Simulation summary

SCAN gives CsRb3Pd2H8 (cesium rubidium palladium hydride) (P-4) (remark: doubtful: it includes the strain energy of another functional's geometry) an E_mix (ref. Cs2PdH4 and Rb2PdH4, both P42/mnm) of 3.169 meV/atom.